Crystal  System  Theory  Remark  Result
amorphous ternary oxide containing gallium and zinc in a mole ratio of 1 to 1  Ga atom (bonded to 4 O; 3.44 Å from the defect) at an O vacancy (charge 0; the missing O was bonded to 1 Ga and 2 Zn; nearest metals Zn at 1.4 Å, Ga at 1.7 Å, Zn at 1.9 Å, Ga at 3.1 Å and Ga at 3.4 Å)  LAK on r2SCAN geometries  such values missed their lab check; a learned potential made the glass  C_Q (e²qQ/h) of ⁷¹Ga 9.1 MHz
amorphous ternary oxide containing gallium and zinc in a mole ratio of 5 to 1  Ga atom (bonded to 4 O; 3.88 Å from the defect) at interstitial H (charge -1; as H on metal; nearest metals Zn at 1.6 Å, Ga at 1.7 Å, Ga at 3.0 Å, Ga at 3.1 Å and Ga at 3.6 Å)  LAK on r2SCAN geometries  such values missed their lab check; a learned potential made the glass; usually not the lowest form at this charge  C_Q (e²qQ/h) of ⁷¹Ga -17.1 MHz
amorphous ternary oxide containing indium and gallium in a mole ratio of 1 to 5  Ga atom (bonded to 4 O; 2.67 Å from the defect) at an O vacancy holding one H (charge -1; as H on metal; the missing O was bonded to 1 In and 2 Ga; nearest metals Ga at 1.6 Å, Ga at 2.0 Å, In at 2.2 Å, Ga at 3.3 Å and Ga at 3.3 Å)  HSE06 on r2SCAN geometries  such values missed their lab check; a learned potential made the glass; metals trap two of the electrons, and in HSE06 such forms are almost never as stable as charge +1  C_Q (e²qQ/h) of ⁷¹Ga -13.8 MHz
amorphous indium gallium zinc oxide with an atomic ratio of In:Ga:Zn = 1:4:1  Ga atom (bonded to 4 O; 3.71 Å from the defect) at an O vacancy holding two H (charge +2; as one H on metal and a hydroxyl; the missing O was bonded to 2 Ga and 1 Zn; nearest metals Ga at 1.9 Å, Ga at 2.2 Å, Zn at 2.6 Å, Ga at 3.0 Å and Ga at 3.6 Å)  r²SCAN  such values missed their lab check; a learned potential made the glass; the sign means little, as η is near 1  C_Q (e²qQ/h) of ⁷¹Ga 17.5 MHz; electric-field-gradient (EFG) asymmetry η 0.94
amorphous ternary oxide containing gallium and zinc in a mole ratio of 2 to 1  Ga atom (bonded to 4 O; 3.84 Å from the defect) at interstitial H (charge +1; as a hydroxyl; nearest metals Zn at 2.3 Å, Ga at 2.4 Å, Zn at 2.8 Å, Ga at 3.0 Å and Ga at 3.1 Å)  HSE06 on r2SCAN geometries  such values missed their lab check; a learned potential made the glass  C_Q (e²qQ/h) of ⁷¹Ga -9.3 MHz
amorphous-phase Ga2O3  Ga atom (bonded to 5 O; 3.32 Å from the defect) at an O vacancy (charge +2; the missing O was bonded to 3 Ga; nearest metals Ga at 1.6 Å, Ga at 2.1 Å, Ga at 2.2 Å, Ga at 3.1 Å and Ga at 3.3 Å)  LAK on r2SCAN geometries  such values missed their lab check; a learned potential made the glass; includes a lasting rearrangement of the glass  C_Q (e²qQ/h) of ⁷¹Ga 26.8 MHz